Formula & Space group & System & Method & Remark & Result & observed \\
\hline
Al2S2Se & I41md & - & HSE12 & - & computed width of the largest electronic gap close to E_F 4.189 eV; computed ε(lowest unoccupied) − ε(highest occupied) 4.189 eV & - \\
SiSn & P1 & As-for-Sn substitution (As_Sn) (next to 2 Si and 2 Sn), on 1 of 16 sublattice sites & optB88-vdW & - & density of electronic states g(E) within roughly 0.4 eV on either side of the Fermi level 0.194 states/eV per atom & - \\
La3In4Ge & I4/mcm & neutral In-on-La antisite (10-fold site), 32-atom cell, from the pure elements & PBEsol & - & ΔE_f 2.47 eV & - \\
RhPt3Zn4 & P4/mmm & Pd-for-Pt substitution (Pd_Pt) (site 2 of 3), 16.7% Pd-doped & PBEsol & - & density of electronic states g(E) within roughly 0.4 eV on either side of the Fermi level 0.250 states/eV per atom & - \\
Mn2Fe & C2/c & (001) surface, 7.8 Å film & MACE-MPA-0 (machine-learned potential) & - & surface energy γ 2.71 J m⁻² & - \\
NaTl2CrCl6 & P-3m1 & (11-20) slab, 6.9 Å thick film & HSE06 & - & net spin moment 0.30 μB per atom & - \\
Cd3Zn2S5 & - & (100) slab, film thickness ~8 Å, {110}-oriented with respect to the parent cubic axes & HSE06 & - & computed E_g^dir 2.988 eV & - \\
La3SnO3 & C2/m & Bi substituting for Sn, 1 in 4 & PBEsol & doubtful: the average over energy may be far from the value at the Fermi level itself, and can even change the other way & density of electronic states g(E) within roughly 0.4 eV on either side of the Fermi level 0.224 states/eV per atom & - \\
ScGa2AlN4 & Amm2 & P-for-N substitution (P_N) (next to 1 Al, 2 Ga and 1 Sc), on 1 of 16 sublattice sites & r2SCAN & - & cell length a 3.271 angstrom; lattice parameter b 6.576 angstrom; c lattice constant 9.197 angstrom; average nearest-neighbor distance at the 4-coordinate dopant site 2.281 angstrom; relative change in volume per atom 3.935 % & - \\
Ge2Bi2Se5 & Cm & (010) slab, 8.6 Å thick film & r2SCAN & - & VBM depth below vacuum 4.76 eV & - \\
Ba2HgAsSb & P21/m & (100) surface, 15.3 Å film & optB88-vdW & - & computed E_gap 0.31 eV & - \\
USb2 & P4/nmm & Si-for-Sb substitution (Si_Sb) (5-fold site), on 1 of 16 sublattice sites & r2SCAN & doubtful: it includes the strain energy of another functional's geometry & energy of substitution 0.19 eV & - \\
UHg2 & P6/mmm & - & r2SCAN & doubtful: it includes the strain energy of another functional's geometry & heat of formation -0.08 eV/atom & formation enthalpy -3.9 kcal/mol \\
Sr2LaMg3Pd6Hg3 & F222 & - & HSE06 & doubtful: it includes the strain energy of another functional's geometry & ΔH_mix relative to SrMgPd2Hg (I-4m2) and LaMgPd2Hg (I-4m2) 5.970 meV/atom & - \\
Sc4InN3 & P63/mmc & - & r2SCAN & - & density of electronic states g(E) within roughly 0.4 eV on either side of the Fermi level 0.247 states/eV per atom & - \\
Ti2Mo2N3 & I4/mmm & - & PBEsol & - & heat of formation -1.24 eV/atom & - \\
InAl5N3As3 & Cm & neutral N vacancy defect (Vac_N) (next to 4 Al), 36 atoms/cell & r2SCAN & - & mean outward NN displacement Δr around the defect 0.373 angstrom; maximum atomic displacement in the host lattice 1.409 angstrom & - \\
RbSrCl3 & P4/mbm & - & HSE06 & - & crystallographic density D_x 2.687 g/cm³; ⟨d_NN⟩ 2.981 angstrom; cell length a 7.771 angstrom; c lattice constant 5.719 angstrom; avg. distance from Rb to its 8 NNs 3.661 angstrom & - \\
Ba2Pd6SnSb & C2/m & neutral Ba vacancy defect (Vac_Ba), 30 atoms/cell & GAM & - & density of electronic states g(E) within roughly 0.4 eV on either side of the Fermi level 0.449 states/eV per atom & - \\
TaMoN & P4/nmm & As-for-N substitution (As_N), 25% As-doped & MVS & - & density of electronic states g(E) within roughly 0.4 eV on either side of the Fermi level 0.381 states/eV per atom & - \\
Ti2NiAl3 & P63/mmc & (10-10) surface, 8.8 Å film & LDA & doubtful: it includes the strain energy of another functional's geometry & surface energy γ 1.98 J m⁻² & - \\
Sc4Ru3Rh & Fmmm & - & PBEsol & - & computed E_gap 0.00 eV & - \\
Pd3V2S8 & P-3m1 & sheet, 1 layer & GW (G0W0@r2SCAN) & - & computed E_gap 3.53 eV & - \\
SrAu3Si2 & C2/m & (100) slab, 21.9 Å thick film & PBEsol & - & surface energy γ 0.94 J m⁻² & - \\
Pd3S & Cmcm & - & r2SCAN+SOC & doubtful: it includes the strain energy of another functional's geometry & heat of formation -0.28 eV/atom & - \\
CoCu4Al5 & C2/m & (100) slab, 15.0 Å thick film & LDA & - & work function 4.39 eV & - \\
RuIr5 & P4/mmm & (110) slab, 3.8 Å thick film & r2SCAN & - & surface energy γ 3.19 J m⁻² & - \\
HgZn2Te3 & P3m1 & - & r2SCAN & - & effective mass of electrons 0.06 m_e & - \\
NbMo2S5Se & Cm & sheet, 1 layer & r2SCAN+D3(BJ) & - & cleaving energy 0.48 J m⁻² & - \\
CsKNa2Te2 & P4mm & neutral Na vacancy defect (Vac_Na), 24 atoms/cell & mTASK & - & computed width of the largest electronic gap close to E_F 5.289 eV; computed ε(lowest unoccupied) − ε(highest occupied) 0.000 eV & - \\
Zr2RuGe2 & P4/mbm & - & HSE06 & doubtful: it includes the strain energy of another functional's geometry & heat of formation -0.90 eV/atom & - \\
SrGe2As2 & R-3m & 2D form, 2 ML & LDA & doubtful: the gap is so narrow that the bands may be crossed or inverted & computed E_g^dir 0.145 eV & - \\